Compound; Case; Theory; Remark; Result
Ga-Zn-O in the amorphous phase (Ga:Zn at. ratio 2:1); "Ga atom (bonded to 4 O; 3.92 Å from the defect) at interstitial H (charge +1; as a hydroxyl; nearest metals Ga at 2.3 Å, Ga at 2.4 Å, Ga at 2.6 Å, Ga at 3.3 Å and Ga at 3.3 Å)"; LAK on r2SCAN geometries; "such values missed their lab check; a learned potential made the glass"; ⁷¹Ga QCC (C_Q) 18.6 MHz
amorphous In-Ga-Zn-O (In:Ga:Zn = 2:3:1); Ga atom (bonded to 4 O at 1.82 to 1.88 Å) (the lower in coupling of 2 such), melt-quench model no. 8, without defects; r2SCAN with semicore states; "such values missed their lab check; a learned potential made the glass"; ⁷¹Ga QCC (C_Q) -16.5 MHz
amorphous In-Ga-Zn-O (In:Ga:Zn = 3:2:1); "Ga atom (bonded to 5 O; 2.29 Å from the defect) at an O vacancy (charge +2; the missing O was bonded to 1 In, 2 Ga and 1 Zn; nearest metals In at 2.3 Å, Ga at 2.3 Å, Ga at 2.4 Å, Zn at 2.9 Å and Ga at 3.0 Å)"; r2SCAN; "such values missed their lab check; a learned potential made the glass; the sign means little, as η is near 1"; "⁷¹Ga QCC (C_Q) -22.3 MHz; quadrupolar asymmetry parameter ηQ 0.99"
Ga-Zn-O in the amorphous phase (Ga:Zn at. ratio 1:5); "Ga atom (bonded to 4 O; 3.76 Å from the defect) at an O vacancy holding one H (charge +1; as H on metal; the missing O was bonded to 1 Ga and 3 Zn; nearest metals Ga at 1.8 Å, Zn at 2.1 Å, Zn at 2.6 Å, Zn at 2.8 Å and Ga at 3.2 Å)"; HSE06 on r2SCAN geometries; "such values missed their lab check; a learned potential made the glass; the sign means little, as η is near 1"; ⁷¹Ga QCC (C_Q) 9.5 MHz
amorphous In-Ga-Zn-O (In:Ga:Zn = 1:4:1); "Ga atom (bonded to 5 O; 3.73 Å from the defect) at an O vacancy (charge +2; the missing O was bonded to 3 Ga; nearest metals Ga at 2.4 Å, Ga at 2.7 Å, Ga at 2.9 Å, Ga at 3.3 Å and Ga at 3.5 Å)"; LAK on r2SCAN geometries; "such values missed their lab check; a learned potential made the glass"; ⁷¹Ga QCC (C_Q) -10.5 MHz
Ga2O3 with an amorphous structure; "Ga atom (bonded to 4 O and 1 H; to 4 O without the defect; 1.97 Å from the defect) at an O vacancy holding one H (charge -1; as H on metal; the missing O was bonded to 3 Ga; nearest metals Ga at 2.0 Å, Ga at 2.0 Å, Ga at 2.6 Å, Ga at 2.7 Å and Ga at 3.0 Å)"; HSE06 on r2SCAN geometries; "such values missed their lab check; a learned potential made the glass; metals trap two of the electrons"; ⁷¹Ga QCC (C_Q) 32.1 MHz
In-Ga-O in the amorphous phase (In:Ga at. ratio 1:5); "Ga atom (bonded to 5 O; 3.56 Å from the defect) at an O vacancy (charge +2; the missing O was bonded to 3 Ga; nearest metals Ga at 2.1 Å, Ga at 2.5 Å, Ga at 2.8 Å, Ga at 3.1 Å and Ga at 3.2 Å)"; r2SCAN; "such values missed their lab check; a learned potential made the glass"; "⁷¹Ga QCC (C_Q) -23.1 MHz; quadrupolar asymmetry parameter ηQ 0.22"
amorphous In-Ga-Zn-O (In:Ga:Zn = 1:1:2); Ga atom (bonded to 4 O at 1.84 to 1.95 Å), melt-quench model no. 8, without defects; LAK on r2SCAN geometries; "such values missed their lab check; a learned potential made the glass"; ⁷¹Ga QCC (C_Q) -20.8 MHz
Ga-Zn-O in the amorphous phase (Ga:Zn at. ratio 1:1); "Ga atom (neighbours O at 1.83, 1.85, 1.86 and 1.98 Å; nearest metal Zn at 3.01 Å; 3.7 Å from the defect) at interstitial H (charge +1; as a hydroxyl; nearest metals Ga at 2.4 Å, Zn at 2.4 Å, Ga at 3.0 Å, Zn at 3.1 Å and Zn at 3.5 Å)"; r2SCAN; "such values missed their lab check; a learned potential made the glass"; "⁷¹Ga QCC (C_Q) 22.4 MHz; quadrupolar asymmetry parameter ηQ 0.66"
In-Ga-O in the amorphous phase (In:Ga at. ratio 2:1); "Ga atom (bonded to 5 O; 3.92 Å from the defect) at an O vacancy holding one H (charge -1; as H on metal; the missing O was bonded to 1 In and 2 Ga; nearest metals In at 1.7 Å, Ga at 1.9 Å, Ga at 2.4 Å, In at 3.2 Å and Ga at 3.4 Å)"; r2SCAN; "such values missed their lab check; a learned potential made the glass; it may ionize in a larger cell; metals trap two of the electrons, and in HSE06 such forms are almost never as stable as charge +1"; "⁷¹Ga QCC (C_Q) 12.5 MHz; quadrupolar asymmetry parameter ηQ 0.39"
In-Ga-O in the amorphous phase (In:Ga at. ratio 1:2); Ga atom (bonded to 4 O at 1.83 to 1.94 Å), melt-quench model no. 5, without defects; LAK on r2SCAN geometries; "such values missed their lab check; a learned potential made the glass"; ⁷¹Ga QCC (C_Q) -20.8 MHz
amorphous In-Ga-Zn-O (In:Ga:Zn = 1:2:1); "Ga atom (bonded to 5 O; to 4 O without the defect; 2.34 Å from the defect) at interstitial H (charge -1; as a hydroxyl; nearest metals Ga at 2.3 Å, Ga at 2.3 Å, Zn at 2.8 Å, Zn at 3.0 Å and In at 3.0 Å)"; r2SCAN; "such values missed their lab check; a learned potential made the glass; metals trap two of the electrons, and in HSE06 such forms are almost never as stable as charge +1; includes a lasting rearrangement of the glass"; "⁷¹Ga QCC (C_Q) 17.3 MHz; quadrupolar asymmetry parameter ηQ 0.40"